Simulation summary

formula  method  remark  result
Au(110)/cubic HfO₂(110) interface  r²SCAN+rVV10  this method failed a lab check: work of separation  interfacial work of separation 1.04 J/m^2
DyH₂(110)/cubic CdS(110) interface  r²SCAN+rVV10  this method failed a lab check: work of separation  interfacial work of separation 1.30 J/m^2
Pb(001)/Sn-terminated Zr₂SnC(0001)  r²SCAN+rVV10  -  interfacial work of separation 1.26 J/m^2; adhesion work (no more than twice the surface energy of the metal) 0.933 J/m^2; angle of contact 0 deg; interfacial separation 2.75 Å
ZnSe(110)/TiO₂(112) (I4₁/amd) interface  r²SCAN+rVV10  -  interfacial work of separation 0.164 J/m^2; smallest cross-interface atomic separation 2.18 Å; interface dipole (ID) 0.298 eV